Simulation summary

wurtzite GaN [#186], lithium interstitial defect complexed with a substitutional iron impurity at the gallium site (Li_i–Fe_Ga), charge +1, spin 5/2, about Cs symmetry, nucleus: Ga with 4 N at 1.94 to 1.95 Å, 3.2 Å from the atom with the most spin, mean of 2 alike by r2SCAN on HSE06 geometries (remark: the isotropic part lacks core polarization; in a test radical the isotropic part was over 25% off the all-electron value) -> isotropic ⁶⁹Ga hyperfine coupling a 7.42 MHz, axial ⁶⁹Ga hyperfine coupling b (A∥ = a + 2b) 1.04 MHz
monoclinic Ga2O3, substitutional strontium impurity at the gallium site (SrGa), charge +1, spin 1, on the Ga site with 6 O at a mean 2.00 Å, about Cs symmetry, nucleus: Ga with 6 O at 1.92 to 2.07 Å, 3.24 Å from the atom with the most spin, mean of 2 alike by r2SCAN on HSE06 geometries (remark: a lower, rearranged state exists; the isotropic part lacks core polarization; in a test radical the isotropic part was over 25% off the all-electron value) -> isotropic ⁶⁹Ga hyperfine coupling a -17.7 MHz, axial ⁶⁹Ga hyperfine coupling b (A∥ = a + 2b) 0.24 MHz